DFT results

cubic BAs (F-43m), interstitial H, charge +1, Cs symmetry | RPBE at r2SCAN's lattice | H–B bond length at the defect (64-site supercell, single k-point) 1.248 Å